When BaRu$_{2}$Ge$_{2}$ (100) [#70] (7.9 Å film) is calculated with DFT (r2SCAN), the workfunction is 3.7 eV.
When CaY$_{2}$Au$_{3}$ (110) [#123] (10.1 Å film) is calculated with DFT (r2SCAN), the workfunction is 3.2 eV.
We ran DFT-PBEsol on a film with its surfaces parallel to the (010) planes of Ca$_{6}$Pt$_{5}$Ag (about 7 Å thick ({110} on the underlying cubic axes)) (remark: doubtful) and found that its workfunction is 3.1 eV.
When Mg$_{4}$In$_{2}$N (110) [#141] (7.7 Å film) is calculated with DFT-PBEsol, the workfunction is 3.7 eV.
We ran DFT-PBEsol on a film with its surfaces parallel to the (100) planes of Sc$_{4}$TiAs$_{5}$ (about 8 Å thick ({310} on the underlying cubic axes)) and found that its workfunction is 4.1 eV.
When a two-dimensional crystal of VTe$_{5}$ [#63] (1 layer) is calculated with DFT-PBEsol (remark: doubtful: the k-mesh, or the interpolation on it, may be too coarse), the workfunction is 4.4 eV.
When ordered Hf$_{0.75}$Zr$_{0.25}$C (110) [#123] (9.2 Å film) is calculated with DFT-PBEsol, the workfunction is 4.1 eV.
We ran DFT (LDA) on the (100) surface of YScGa [P4/nmm] (8.5 Å film) and found that its workfunction is 2.5 eV.
We ran hybrid DFT (HSE06) on Ba$_{2}$PtSi (11$\bar{2}$0) [#160] (6.5 Å film) and found that its workfunction is 2.5 eV.
When Pt$_{4}$Cu (110) [#87] (4.3 Å film) is calculated with r²SCAN+SOC, the workfunction is 5.5 eV.
When a film with its surfaces parallel to the (010) planes of TiPt$_{2}$ (about 8 Å thick, with Pd for the outermost Pt) is calculated with hybrid DFT (HSE06), the workfunction is 4.2 eV.
We ran GAM on the (001) surface of TiMnSb [P4/nmm] (18.1 Å film) and found that its workfunction is 3.4 eV.